Ca2Hf3O8 (C2/m), (100) surface, 15.7 Å film by HSE (remark: doubtful: it includes the strain energy of another functional's geometry) => surface energy γ 0.76 J m⁻²
Ni3Cu2Al5 (Cmmm), (100) surface, 4.1 Å film by GGA-PBEsol => surface energy γ 1.57 J m⁻²